Calculated properties

formula; space group; case; method; remark; result
AlTi; P4/mmm; 1/2[10-1](111) slip; r2SCAN meta-GGA; not checked against measurements; maximum restoring stress, relaxation along the plane normal only 8.04 GPa
gas-phase dissociative electron attachment e⁻ + Si(NMe2)3(NEtMe) → Si(NMe2)3 + NEtMe⁻; -; -; B2GP-PLYP-D3(BJ)//ωB97X-D3(BJ); not checked against measurements; E_th (thermochemical, 0 K) 3.63 eV
unsupported (110) slab of rutile GeO2 (space group P42/mnm) containing 4 cation layers; -; clean surface; r²SCAN+rVV10; "not checked against measurements; the k-mesh can miss a band edge"; electron affinity E_vac − E_C (bulk E_C, avg. of both faces) 6.08 eV
In-Zn-O in the amorphous phase (In:Zn at. ratio 1:2); -; O atom (neighbours Zn at 2.04 Å (which has 4 O), In at 2.11 Å (5 O), In at 2.19 Å (5 O), In at 2.33 Å (6 O)), pristine, quenched model 2; r²SCAN ΔSCF; "not checked against measurements; a learned potential made the glass"; O 1s BE shift vs. mean O BE of the defect-free film 0.01 eV
the transition state of the gas-phase reaction Ru(C2H5)Cp(CO)2 + HOSiH2OSiH2OH → Ru(OSiH2OSiH2OH)Cp(CO)2 + C2H6; -; "singlet path, step 2 of 2; second reactant: a molecular model of a pair of neighbouring silanols; surface modeled: silica"; ωB97X-D3(BJ); -; "imag. freq. (abs. value) 132 cm-1; Ru–H distance for the extra bond between the two reactants 2.13 Å; Mayer bond order for the additional inter-reactant Ru-H bond 0.13; Hirshfeld partial charge summed over the first reactant's atoms 0.70 e"
WCl⁺ + H + 2e⁻ channel in electron ionization of gaseous WHCl; -; -; r²SCAN-D4//ωB97X-D3(BJ); not checked against measurements; E_th (thermochemical, 0 K) 10.94 eV
cyclo[CCCH2CHCCCHCH]* + * → cyclo[CCCHCHCCCHCH]* + H* on IrAl(110) (Al/Ir-terminated); -; -; r²SCAN+rVV10//rev-vdW-DF2; the same calculation in rev-vdW-DF2 missed its lab check; activation energy from the adsorbed reactant 1.09 eV
gas-phase reaction IrH(PF3)4 → Ir(PF3)4 + H; -; -; ωB97M-V//PBE0-D3(BJ); not checked against measurements; "bond dissociation enthalpy at 298 K 356.1 kJ mol⁻¹; ΔG_r at 298 K and 1 bar 312 kJ mol⁻¹; ΔG_r at 500 K and 1 bar 282 kJ mol⁻¹; ΔG_r at 700 K and 1 bar 252 kJ mol⁻¹"
bare Pt(111); -; one impact of a neutral 14.3 eV Xe atom, incident at 45° from the normal, on a line that passes 1.61 Å from Pt at the top and 1.20 Å from Pt at the top, slab at 0 K; r²SCAN molecular dynamics; "not checked against measurements; one trajectory, not a mean"; "outgoing kinetic energy of the scattered xenon projectile 8.03 eV; final-to-initial energy ratio of scattered Xe 56.1 %; angle of reflection θ_r of Xe relative to the normal 53 °; angle between the incoming and outgoing velocity vectors of the reflected xenon 82 °"
pristine Rh(111); -; "C atom (in CO; bonded to O, and to 3 Rh of the surface; one of 2 alike) of reacted Mo(CO)6 (split into C4MoO4 (on Rh) and 2 × CO (on Rh)), coverage 1.01 × 10¹⁴ cm⁻²"; r²SCAN on r²SCAN+rVV10 geometries; other products may be lower; "net Bader charge of the carbon atom in the ground state 0.77 e; Bader charge on C in the core-hole state, including the charge of the hole 0.08 e; adsorbate Bader electron gain in the core-hole state (overstates charge transfer) 1.16"
low quartz (SiO2); -; vacancy–Sn defect pair (V_O–Sn_Si), charge -1, spin 1/2, about C1 symmetry, nucleus: O with 1 Si at 1.57 Å and 1 Sn at 2.04 Å, 2.04 Å from the atom with the most spin; HSE06 hybrid DFT; -; "oxygen-17 hyperfine interaction tensor eigenvalue closest to zero -105 MHz; intermediate-magnitude principal value of the ¹⁷O hyperfine tensor -106 MHz; ¹⁷O HFC principal value A_ii (greatest in magnitude) -147 MHz; core-polarization contribution to the ¹⁷O isotropic hyperfine coupling constant 9.90 MHz"
beta-Si3N4; -; C at an interstitial site (C_i), charge +3, Cs symmetry, local vibrational mode: the 2nd highest of 3; HSE06 at r²SCAN's lattice; -; harmonic wavenumber 1266 cm-1
gas-phase reaction MoCpEt(CO)3 → MoCp(CO)3 + Et; -; -; PBE0-D3(BJ); -; "bond dissociation enthalpy at 298 K 168.3 kJ mol⁻¹; ΔrS(298 K, 1 bar) 206 J/(mol K)"
gaseous BCl3(NMe3); -; name: trichloro(trimethylamine)boron; B2GP-PLYP-D3(BJ)//ωB97X-D3(BJ); "not checked against measurements; the ion is at best metastable"; vertical detachment energy of the anion (weakly bound fragments) 1.85 eV
wurtzite-type GaN with calcium substituted on 8.33% and hafnium on 8.33% of the cation sites; -; (0001) film, ε_xx = ε_yy = 0%, single SQS cell (Ga40Ca4Hf4N48); DFT (PBEsol); the same calculation in r2SCAN+rVV10 missed its lab check; "in-plane optical dielectric constant (perpendicular to c) 6.15; electronic contribution-only relative permittivity ε_∞,33, 3 ∥ c 6.37"
a stack of monoclinic HfO2(001) between TaN(001) electrodes; -; interface 1; DFT (PBEsol); "one small model of the interface; the same calculation in HSE06 failed its lab check"; electron barrier height Φ_B,n at the electrode/oxide interface 0.47 eV
hydrogen interstitial in low-density a-InGaZnO4 with a density of 5.24 g cm⁻³; -; mean of the values at the individual sites; HISS; "a learned potential made the glass; not checked against measurements; some of its traps are shallow in r2SCAN, and may ionise in a larger cell"; energy of a hydroxyl with two nearby trapped electrons relative to the hydride in charge state -1 -0.48 eV
Si; -; substitutional Mn impurity (Mn_Si), charge 0, spin 3/2, about C3v symmetry, nucleus: Si with 4 Si at 2.33 to 2.36 Å, 3.85 Å from the atom with the most spin, mean of 3 alike; r²SCAN on HSE06 geometries; may be spin-contaminated; spin density integrated over the atom's Voronoi cell 0.002 electrons
uptake of one H2O molecule by [Cu(C2H6O7P2)(H2O)3](aq) yielding [Cu(C2H5O7P2)(H2O)4]⁻(aq) plus H⁺(aq); -; ligand, in any protonation state: 1-hydroxyethane-1,1-diphosphonate; ωB97M-V/C-PCM//B3LYP-D4 with no outer waters and a literature proton hydration energy; the same calculation in ωB97M-V/SMD missed its lab check; −log K_a at 25 °C 9.3
gas-phase reaction Cr(CO)5(CNMe) → Cr(CO)4(CNMe) + CO; -; CNMe: methyl isocyanide; a collision-limit estimate on ωB97M(2)//PBE0-D3(BJ); not checked against measurements; "upper bound on log10(k∞/s⁻¹) at 200 °C -0.9; upper bound on log10(k∞/s⁻¹) at 300 °C 2.7; upper bound on log10(k∞/s⁻¹) at 400 °C 5.2"
B4C; Cm; P-on-C substitution (P_C), Wyckoff 2a site, 6-fold coordinated by B, mean neighbour distance 1.74 Å; r²SCAN with HSE06 band edges; this method missed its lab check; "highest stable defect charge state 1 e; lower end of the stable charge-state range -1 e"
Ga-Zn-O in the amorphous phase (Ga:Zn at. ratio 1:1); -; "Zn atom (with a share of the trapped electrons; neighbours O at 1.96, 2.01 and 2.21 Å; nearest metal Ga at 2.38 Å; 1.82 Å from the defect) at an O vacancy holding one H (charge -1; as H on metal; the missing O was bonded to 2 Ga and 2 Zn; nearest metals Ga at 1.3 Å, Zn at 1.8 Å, Zn at 2.1 Å, Zn at 3.2 Å and Zn at 3.4 Å)"; r2SCAN meta-GGA; "not checked against measurements; a learned potential made the glass; metals trap two of the electrons, and in HSE06 such forms are almost never as stable as charge +1; without the cell's charged background, about 0.2 eV higher per unit of positive charge; with the core hole its sign may differ"; "initial-state chemical shift of the Zn 1s binding energy from its mean in the defect-free film 0.19 eV; Zn 1s binding energy shift in the initial-state approximation, relative to the same atom without the defect 0.72 eV"
samarium-doped Hf0.5Zr0.5O2 in the polar Pca2_1 phase, Sm on 6.25% of cation sites with compensating V_O on 1.56% of O sites; -; stress-free, single Hf15Zr15Sm2O63 special quasirandom structure, collective polarization reversal through the Pbcm intermediate with oxygen crossing the cation planes; HSE06 on r²SCAN+rVV10 geometries; not checked against measurements; energy barrier to polarisation reversal, ΔE_b 169.0 meV per formula unit
Ta5B6; Cmmm; r2SCAN-optimized geometry with lattice parameters a < c < b; DFT (PBEsol); -; "ρλ along the a axis at constant λ 11.7 ×10⁻¹⁶ Ω m²; resistivity–mean free path product for transport along b, constant-λ approximation 12.8 ×10⁻¹⁶ Ω m²; resistivity–mean free path product for transport along c, constant-λ approximation 13.7 ×10⁻¹⁶ Ω m²; product of bulk resistivity and electron mean free path ρ_0λ (constant λ, conductivity averaged over directions) 12.7 ×10⁻¹⁶ Ω m²"